When FeNi2 (P-6m2, #187) is calculated with GGA-PBE (remark: doubtful), the c is 12.30 Å.
When LiNbO3 (R3c) is measured, a = 5.15, c = 13.864 Å (single crystal, 298 K, congruent composition). When trigonal lithium niobate is calculated with GGA-PBEsol (remark: doubtful), the c is 13.81 Å.